Q: What does HSE06 give for an N atom (bonded to 1 Al at 1.80 Å and 3 Ga at 1.90 to 1.96 Å; 1.9 Å from the defect's centre; 1.6 Å into the Al0.25Ga0.75N from the interface at the metal face (0001) of Al0.25Ga0.75N) at a Ga dangling bond (backed by three N) (charge +1; 0.7 Å into the Al0.25Ga0.75N from the interface at the metal face (0001) of Al0.25Ga0.75N) in a stack of SiO2 on the polar planes of Al0.25Ga0.75N (remark: one small model of the interface)?
A: The ground-state intrinsic atomic orbital (IAO) charge on the nitrogen atom is -0.96 e.

Q: What does rev-vdW-DF2 give for SiH3Cl(ads) on NbSi2(10-12) with Si termination and a precoverage of 13.7 Si/nm² (cell cross-section 1.53 nm^2) (remark: this method missed its lab check on clean surfaces; the layer has a lower arrangement that the search missed)?
A: The adsorption energy E_ads (negative = bound) is -0.39 eV.

Task: estimate the B2GP-PLYP-D3(BJ)//ωB97X-D3(BJ) result for gaseous TeMe(NEt2) (name: (diethylamido)(methyl)tellurium) (remark: not checked against measurements).
Answer: vertical ionization energy 7.65 eV, adiabatic electron affinity for forming the anion as weakly bound fragments 0.28 eV and vertical electron detachment energy of the weakly bound anionic fragment complex 2.00 eV

Q: What does one-shot HSE06 on r2SCAN+rVV10 orbitals and geometries give for an m-HfO2 (-111) slab in vacuum (P21/c, 6 cation layers) (with 2 H2O taken up on each face, doped with 1 Ti for Hf per 44 Å² cell, dopants in the outermost cation layer) (remark: not checked against measurements)?
A: The energy to dissolve rutile TiO2 in the host and precipitate monoclinic HfO2 is 0.264 eV per Ti.

Q: What does HSE06 give for a pair made of a zinc-on-aluminum substitution and a nitrogen-on-oxygen substitution in corundum (aluminum oxide) (charge -1, spin 1/2, about C1 symmetry, nucleus: O with 4 Al at 1.85 to 1.99 Å, 2.63 Å from the atom with the most spin)?
A: The isotropic part of the ¹⁷O hyperfine tensor is -11.4 MHz, the axial component of the ¹⁷O hyperfine tensor, (A∥ − A_iso)/2 is -5.84 MHz, the nuclear quadrupole coupling constant of ¹⁷O is 2.35 MHz, the η_EFG is 0.52, the net spin within the atom's Voronoi cell is 0.033 electrons and the site-projected net spin of s character (PAW sphere) is 0.002 electrons.

Q: What does ωB97M-V/C-PCM//B3LYP-D4 give for the reaction H2O2 + Ti(NH2)3(NHTi(NH2)3) → Ti(NH2)4 + Ti(NH2)3(OOH) in aqueous solution (in pure water, 1 M undissociated molecules, continuum solvation only) (remark: checked against only a few measurements)?
A: The ΔG_rxn at 25 °C is -55.4 kJ/mol.

Q: What does ωB97M-V//ωB97X-D3(BJ) give for the gas-phase dissociative ionization e⁻ + Mg(NMe2)2 → Mg(NMe2) + NMe2⁺ (rearranged) + 2 e⁻ (remark: not checked against measurements)?
A: The thermochemical threshold Eth(0 K) is 8.67 eV.

Q: What does r²SCAN give for oxygen vacancy (V_O) in the vicinity of the SiO2/Si(001) interface (5.9 Å into the amorphous SiO2 from interface 1, total charge 0, reaction: Si-Si + a free H atom → Si• + H-Si, or a bridge of H) (remark: one path at one site in one model; not checked against measurements)?
A: The IS energy w.r.t. neutral site + H atom at infinite separation is -0.07 eV and the relative energy of the final state, neutral site plus free H atom as reference is -0.92 eV.

Q: What does r2SCAN+rVV10 give for a Fe adatom on bare ZrN(100) (remark: the program warned about an electronic state)?
A: The d_min(adatom–N) at the lowest-energy adsorption site is 1.89 angstrom, the adsorption height at the most stable site, measured from the clean surface's topmost atom is 1.76 angstrom, the Bader partial charge at the energetically preferred site is -0.31 e and the Hirshfeld spin moment (absolute value) of the adsorbed atom at its global-minimum adsorption site is 3.51 μ_B.

Task: estimate the r2SCAN on HSE06 geometries result for a pair made of the indium vacancy and a nitrogen-on-oxygen substitution in IGZO (InGaZnO4) in P2/m, monoclinic (Ga and Zn ordered in rows, charge +1, spin 1/2, on the In site with 6 O at a mean 2.19 Å and the O site with 1 Ga and 3 In at a mean 2.15 Å, about C1 symmetry, nucleus: Ga with 5 O at 1.86 to 2.11 Å, 2.95 Å from the atom with the most spin).
Answer: CQ(⁶⁹Ga) 27.0 MHz and net spin within the atom's Voronoi cell 0.003 electrons

Task: estimate the DLPNO-CCSD(T)/CBS//B3LYP-D4 plus ωB97M-V/SMD solvation result for the aqueous cleavage of the Si-C bond of Si(OH)2-CH2 in the ring Si(OH)2CH2(SiH2CH2) (a cluster model of SiC or SiCO) by acid hydrolysis with H3O⁺ (3 extra explicit H2O, [etchant] = 1 M, direct route, no adduct) (remark: this method missed its lab check; probably too high, as the hydronium must stay beside the bond).
Answer: effective activation Gibbs energy at 25 °C (maximum rise above the lowest preceding minimum, reactants included) 122.3 kJ/mol and common logarithm of the transition-state theory (TST) rate per bond per second in 1 molar etchant at 25 °C -8.6

Q: What does CCSD(T)//ωB97X-D3(BJ) give for gaseous FeCpCl (name: chloro(cyclopentadienyl)iron) (remark: not checked against measurements; a ground state's spin is unsure)?
A: The IP_ad is 8.45 eV.

Task: estimate the r2SCAN+rVV10 result for adsorbed CF4 on an unsupported WSe2 monolayer (adsorbed as the whole molecule, 0.66 per square nanometre) (remark: not checked against measurements).
Answer: adsorption energy (negative if bound) -0.18 eV

Task: estimate the r2SCAN+rVV10 with PBEsol's Born charges and ε∞ result for a rock-salt MgO supercell with 6 of its 16 Mg atoms replaced by Be (lowest-energy config. found, stress = 0, SG P1, pseudocubic a ≤ b ≤ c, single domain, 0 K, const. strain) (remark: this method missed its lab check; the rock-salt cell is probably only metastable; the rock-salt cell is far from its ideal form; r2SCAN+rVV10 misses the rise in permittivity seen in real (Be,Mg)O films).
Answer: highest principal value of the static permittivity tensor 22.0

Task: estimate the LAK on r2SCAN geometries result for a Ga atom (bonded to 4 O; 3.70 Å from the defect) at an O vacancy holding one H (charge -1; as H on metal; the missing O was bonded to 2 Ga and 1 Zn; nearest metals Ga at 1.4 Å, Ga at 1.8 Å, Zn at 2.8 Å, Ga at 3.2 Å and Ga at 3.3 Å) in amorphous oxide of Ga and Zn in the atomic ratio 5:1 (remark: such values missed their lab check; a learned potential made the glass; metals trap two of the electrons).
Answer: ⁷¹Ga C_Q 24.9 MHz

Q: What does r2SCAN with semicore states give for an O atom (bonded to 1 In and 3 Zn at 1.95 to 2.22 Å) in amorphous 2:1:2 indium-gallium-zinc oxide (no defects, quench #5) (remark: such values missed their lab check; a learned potential made the glass)?
A: The ¹⁷O C_Q is -1.40 MHz.

Task: estimate the ωB97M-V/SMD//B3LYP-D4 result for H3PO4-induced splitting of Ge(OH)3-OGe(OH)3 (GeO2 model cluster) at its Ge–O bond under aqueous conditions (1 further explicit water, etchant at 1 mol/L, associative path) (remark: this method missed its lab check).
Answer: in vacuo electronic energy contribution to the free energy of activation at 25 °C 38.1 kJ/mol, implicit-solvent correction to the activation free energy at 25 °C 10.9 kJ/mol, ZPE correction to the activation free energy at 25 °C -9.5 kJ/mol, thermal enthalpy contribution to ΔG‡ at 25 °C -0.2 kJ/mol and entropy term (-TΔS) of the free energy barrier at 25 °C 1.0 kJ/mol

Task: estimate the RPBE on rescaled r2SCAN geometries result for an extra H atom in amorphous Ta75Si25 (in one cell, at the most stable site, with nearby atoms Ta 1.99, Ta 2.02, Ta 2.07, Ta 2.11 Å away, without zero-point energy) (remark: the same calculation in r2SCAN missed its lab check on diffusion barriers; a learned potential made the glass).
Answer: solution energy per atom at the energetically most favourable site, relative to H2(g) -0.30 eV

Q: What does PBEsol ΔSCF on r2SCAN+rVV10 geometries give for an F atom (in F4Mo; bonded to Mo, and to Ga of the surface; F-Mo 1.99 Å, F-surface Ga 1.94 Å) of reacted MoF6 (split into F4Mo (on Ga and O) and 2 × F (on Ga)) on bare (010) face of beta-Ga2O3 (surface coverage 0.73 nm⁻²) (remark: its lab check passed, but had no case like this; the surface is metastable, as it has a lower form; other products may be lower; less sure, as electrons probably drifted into a level that the hole pulls down)?
A: The F 1s core ionization energy (relative to the vacuum level of the surface with no adsorbate, calibrated using one experimental peak) is 691.64 eV.

Q: What does r2SCAN+rVV10 give for Pca21-phase ZrO2 with scandium on 6.25% of its cation sites, 1.56% of its O sites vacant to compensate and a further 3.12% vacant without compensation (zero stress, one Zr30Sc2O61 SQS supercell, best unconstrained minimum-energy path found for switching 32 f.u.) (remark: the saddle is unconfirmed)?
A: The volume per cation at the transition state is 33.64 Å3 and the calculated VBM–CBM gap (at the transition state) is 1.4 eV.

Q: What does DD-PBE0 on r2SCAN geometries give for an extra W atom in porous organosilicate glass (SiCOH) with two methyl groups to three Si (q = +1 e, averaged over the simulation cells) (remark: not checked against measurements; the glass is a bond-switching model; a saddle is unconfirmed; an electronic state is unsure; a lower path may be missing)?
A: The migration barrier over 10 Å from the lowest-energy site is 2.66 eV.

Q: What does HISS give for interstitial O near the interface of amorphous HfO2 on amorphous InGaZn4O7 (1.6 Å into the amorphous HfO2 from interface 2, bonded to 1 O at charge +2, bonded to 1 Hf + 1 In + 2 Zn at charge -2) (remark: one site in one model; its depth differs with its charge; the same calculation in HSE06 missed its lab check)?
A: The thermodynamic transition level ε(+2/+1) relative to the valence band maximum of amorphous InGaZn4O7 is 1.27 eV.

Q: What does r2SCAN ΔSCF on HSE06 geometries give for an O atom (bonded to 2 Zn at 1.97 to 2.29 Å and 2 In at 2.14 to 2.21 Å; 2.6 Å from the defect's centre; 3.2 Å into the amorphous In3GaZn2O8 from the interface) at an O vacancy (charge 0; 5.2 Å into the amorphous In3GaZn2O8 from the interface) in a stack of amorphous Al2O3 on amorphous In3GaZn2O8 (remark: atoms' shifts narrowly missed their lab check; one small model of the interface)?
A: The defect-induced shift in the O 1s binding energy of the same atom is -0.04 eV.

Task: estimate the LAK on r2SCAN geometries result for 4H-SiC (space group P6₃mc) in which Cd replaces 6.25% of the Si atoms (3.0×10²¹ cm⁻³) (ordered array of neutral impurities on hexagonal (h) sites, 4 nearest-neighbor C, pure host's r2SCAN lattice, local symmetry 3m, spin-orbit coupling neglected) (remark: not checked against measurements; another form is close in energy, and other methods may prefer it; the conduction band edge is ill-defined).
Answer: shift on doping of the fourth-lowest level into which the conduction band edge splits (minority spin) 0.732 eV and spectral weight of the fourth-lowest level into which the conduction band edge splits (minority spin) 9 %